Simulation summary

In2Cu2Ni2TiHf (space group P-4m2) / PBEsol / DOS within ~0.4 eV of EF: 0.483 states/eV per atom